When a 2D sheet of Hf2TaSn2Se10 (C2/m, no. 12) (N = 2 layers) is calculated with r²SCAN (remark: doubtful: the cells may differ in a second way, such as a distortion that only some of them made, so their differences needn't come from the stated change), the work function is 5.53 eV.